Computed values

Mn4VZr (F-43m), neutral manganese-site vacancy (v_{Mn}), 24-atom supercell, elemental reference states by PBEsol => defect formation energy 2.15 eV
FePO4 (P-1), neutral Fe vacancy, 36-atom cell, from the pure elements by r2SCAN (remark: doubtful) => defect formation energy 9.13 eV
InGa4AlSb6 (Pm), neutral Ga vacancy (site 3 of 4), 24-atom cell, from the pure elements by r2SCAN (remark: doubtful) => defect formation energy 2.41 eV
AlGaIn2P4 (Pm), neutral phosphorus-site vacancy (VP) (site 3 of 8), 32-atom supercell, elemental reference states by r2SCAN => defect formation energy 4.05 eV
AuAg3S2 (C2/c), neutral gold-on-silver antisite (AuAg) (6-fold site), 24-atom supercell, elemental reference states by LAK (remark: doubtful: it includes the strain energy of another functional's geometry) => defect formation energy 0.31 eV
Sn2CdPb3Se6 (P1), neutral cadmium-on-lead antisite (CdPb) (site 3 of 3), 24-atom supercell, elemental reference states by PET-OMAD-S (machine-learned potential) => defect formation energy 0.25 eV
Ta2MoAlN2 (P4/nmm), neutral N vacancy (next to 1 Al and 5 Ta), 48-atom cell, from the pure elements by r2SCAN (remark: doubtful) => defect formation energy 2.09 eV
Ti12ZnGa3 (P4/mmm), neutral Zn-on-Ti antisite (site 2 of 5), 32-atom cell, from the pure elements by vdW-DF-cx (remark: doubtful: it includes the strain energy of another functional's geometry) => defect formation energy -0.18 eV
SnW2TaS8, neutral sulfur-site vacancy (VS) (next to 1 Ta and 2 W) in a sheet, 36-atom supercell, elemental reference states by r2SCAN (remark: doubtful: it includes the strain energy of another functional's geometry) => defect formation energy 2.99 eV
B1 PbS, neutral interstitial copper (Cu_{i}), 32-atom supercell, Pb-rich conditions by MACE-MPA-0 (machine-learned potential) => defect formation energy 0.85 eV
IrVO5 (C2/c), neutral iridium-site vacancy (v_{Ir}), 28-atom supercell, elemental reference states by PBEsol (remark: doubtful) => defect formation energy 5.78 eV
WNb5C2N4 (Imm2), neutral nitrogen-site vacancy (VN) (next to 6 Nb), 24-atom supercell, elemental reference states by HSE06 (remark: doubtful: it includes the strain energy of another functional's geometry) => defect formation energy 3.84 eV
Ir2Ba2BGe2 (C2/m), neutral boron-on-iridium antisite (BIr), 28-atom supercell, elemental reference states by r²SCAN-L (remark: doubtful: it includes the strain energy of another functional's geometry) => defect formation energy 2.25 eV
Sn4Ge3Si5 (Pmm2), neutral germanium-site vacancy (VGe) (site 2 of 3), 24-atom supercell, elemental reference states by HSE06 (remark: doubtful: it includes the strain energy of another functional's geometry) => defect formation energy 1.67 eV
AgYBaS2Se (Cmcm), neutral selenium-site vacancy (VSe), 36-atom supercell, elemental reference states by MACE-MPA-0+D3(BJ) (machine-learned potential) => defect formation energy 2.75 eV
UPdSb2 (P4/nmm), neutral Pd interstitial, 32-atom cell, from the pure elements by mBEEF (remark: doubtful: it includes the strain energy of another functional's geometry) => defect formation energy -0.13 eV